First-principles data

O vacancy with added H near the interface of SiO2 on the polar faces of 4H-SiC, 2.6 Å into the amorphous SiO2 from interface 1, the Si face (0001) of 4H-SiC against SiO2
functional: HSE06 hybrid DFT
remark: one site in one model; the passivant doesn't stay bonded at the defect; this method missed its lab check
Fermi contact term of the C-13 hyperfine interaction on the highest-spin-density atom, charge state 0: 92.9 MHz